DFT results

| Crystal | Symmetry | System | experiment | Functional | Calculated band gap [eV] |
|---|---|---|---|---|---|
| Pb2SnTi3O9 | P4/mmm, no. 123 | - | - | LAK | 1.79 |
| silicon(IV) oxide (SiO2) | C2/c, no. 15 | -2.25% biaxial strain in the (001) plane, other dimensions held | unstrained SiO2 (phase not stated): band gap = 9.0 eV (indirect) | HSE06 hybrid DFT | 7.41 |